Calculated properties

formula, space group, case, functional, remark, optical constant n at 2000 nm, birefringence (λ = 2000 nm)
orthorhombic Na3AgS2, Ibam, "gap: HSE06, wavelength: 2000, thickness: 500", "r2SCAN+rVV10 with independent particles and HSE06's gap, at 2000 nm", on HSE06's gap, 2.00, 0.056